| Crystal | Space group | System | Method | Remark | Formation energy [eV/atom] | experimental value |
|---|---|---|---|---|---|---|
| ordered In0.5Ga0.5Se | P4_2/m, #84 | - | PBEsol | - | -0.32 | - |
| UCoGa5 | P4/mmm, #123 | - | HSE06 | - | -0.28 | - |
| Zr4Ti2MoBi | Amm2, #38 | - | MACE-MPA-0 (machine-learned potential) | - | -0.03 | - |
| CaC2N2S2 | C2/c, #15 | - | HSE06 | - | -0.45 | - |
| CrSn2 | Fddd, #70 | - | SevenNet-0 (machine-learned potential) | - | 0.07 | - |
| Ni5Li2Sn | I4/mmm, #139 | - | SevenNet-0 (machine-learned potential) | doubtful: it relaxed to a cell whose proportions differ from the given one's by over 8% | -0.05 | - |
| Eu3Cu3Sb4 | I-43d, #220 | - | PBE+U | - | -0.55 | - |
| MgV2TaO6 | R3, #146 | - | RPA@r²SCAN | - | -2.71 | - |
| ordered ScSi0.25Ge0.75 | P-1, #2 | ordered, space group P-1, 50% unlike pairs | PET-OMAD-S (machine-learned potential) | - | -0.91 | - |
| V3ZrS3Se5 | Cm, #8 | - | r²SCAN+D3(BJ) | - | -1.07 | - |
| ZrPtS3Se | Pm, #6 | - | r²SCAN+rVV10 | - | -1.07 | - |
| PtZr | Pm-3m, #221 | - | PBEsol | - | -0.92 | PtZr (Cmcm): formation enthalpy = -190 kJ/mol, or -0.99 eV/atom |
| NbCoNi2Al4 | P4/mmm, #123 | - | PET-OMat-S (machine-learned potential) | - | -0.44 | - |
| ordered W0.5Mo0.5S2 | Cm, #8 | - | PET-OMat-S (machine-learned potential) | doubtful: it includes the strain energy of another functional's geometry | -0.84 | - |
| CoIr6Al | P4/mmm, #123 | - | r2SCAN | doubtful: it includes the strain energy of another functional's geometry | -0.19 | - |
| magnesium germanium nitride (MgGeN2) | Cm, #8 | - | PBEsol+D3 | doubtful: it includes the strain energy of another functional's geometry | -0.66 | - |
| C28F14O6 | P21/c | - | rVV10 | - | -0.75 | - |
| Mn4CoAl5 | P4/mmm, #123 | - | SOGGA11 | doubtful: it includes the strain energy of another functional's geometry | -0.33 | - |
| Rh5Mn | P-3m1, #164 | - | optPBE-vdW | doubtful | -0.01 | - |
| AgAlTe2 | Amm2 | - | MACE-MPA-0 (machine-learned potential) | - | -0.30 | - |
| Nb2CSe2 | R-3m, #166 | - | r2SCAN | doubtful: it includes the strain energy of another functional's geometry | -0.93 | - |
| Co2Ag2CuRh | C2/m, #12 | - | HSE06 | doubtful: it includes the strain energy of another functional's geometry | 0.12 | - |
| PuAs | Fm-3m | - | PBEsol | - | -1.12 | - |
| Mg3LiAg2 | P4/mmm, #123 | - | HSE06 | doubtful: it includes the strain energy of another functional's geometry | -0.19 | - |
| MgCuGaTe3 | Cm, #8 | - | WC | doubtful: it includes the strain energy of another functional's geometry | -0.35 | - |
| Cd2Cu2PAs | P-6m2 | - | PBEsol | - | 0.07 | - |
| ReW3S7Te | P3m1 | - | r2SCAN | doubtful: it includes the strain energy of another functional's geometry | -0.62 | - |
| Ni2AgCu5 | C2/m, #12 | - | r2SCAN | - | 0.10 | - |
| lanthanum dicarbide (LaC2) | C2/m, #12 | - | HSE06 | - | -0.26 | LaC2 (I4/mmm): formation enthalpy = -17 kcal/mol (298 K) |
| NaBaAgHfS4 | P-42c, #112 | - | optB88-vdW | doubtful: it includes the strain energy of another functional's geometry | -1.67 | - |
| BaCaAg2As2 | P-3m1 | - | PET-OMAD-S (machine-learned potential) | - | -0.77 | - |
| Hf2Pt3S5Se5 | P3m1, #156 | - | r²SCAN+D3(BJ) | - | -0.96 | - |